Calculated properties

At the PBEsol+D3(BJ) level, zinc-blende InP [F-43m] shows a hole effective mass mh* harmonically averaged over directions of 0.131 m₀. In the lab, InP (F-43m) shows a hole mass of 0.56 m_e (300 K).
At the LAK level, hexagonal La2O3 (remark: doubtful) shows a hole effective mass mh* harmonically averaged over directions of 2.149 m₀.
According to mBJ, CdMgSe2 [P3m1, trigonal] has a hole effective mass mh* harmonically averaged over directions of 0.557 m₀.
At the GGA-PBEsol level, GaYN2 [I-42d, tetragonal] shows a hole effective mass mh* harmonically averaged over directions of 1.014 m₀.